DFT results

Al on Hf's site in a stack of orthorhombic Hf0.5Zr0.5O2 between TiN(111) electrodes with 5.6 more O per nm², 3.1 Å from the electrode's outer plane at interface 1, in the orthorhombic Hf0.5Zr0.5O2, at a site bonded to 7 O, 6.3×10¹³ per cm² by LAK (remark: one site in one model) => defect-induced gain in Bader electrons of the electrode -0.41, q_B(Al), the net Bader charge 2.58 e